HSE06 predicts that a (001)-oriented surface of orthorhombic ScCu2Si (space group Cmcm, orthorhombic) (6.3 Å film) has a computed E_gap of 0.0 eV.